With PBEsol, we obtain for the [011]-oriented step edge on the aluminum-terminated (100) face of ruthenium aluminide (RuAl) (Pm-3m, No. 221) (unreconstructed, one layer high, from the vicinal (6 -1 1) surface with terraces 12.6 Å wide, second lowest-energy edge termination in PBEsol at midway chemical potentials, whose least coordinated atom is Al with 4 neighbours, with 1 more Al atom per period than the crystal and its terraces would have, mean over the Ru atoms with 13 neighbours within 3.09 Å) a z − z_bulk (z along the outward normal of the vicinal surface) of 0.06 Å, an average bond length change relative to bulk of -0.5 % and a centre of the occupied d band (ε_d − E_F) of -2.36 eV.